orthorhombic Ba$_2$CrN$_3$(010) (space group Cmce), slab: large
functional: learned potential, on a structure that it relaxed and DFT didn't
sulfur adsorption energy predicted by a machine-learning interatomic potential on a structure optimised by the potential rather than by DFT: -2.20 eV

tetragonal Mg$_2$CoIr$_5$B$_2$(110) (space group P4/mbm)
functional: learned potential, on a structure that it relaxed and DFT didn't
sulfur adsorption energy predicted by a machine-learning interatomic potential on a structure optimised by the potential rather than by DFT: -2.89 eV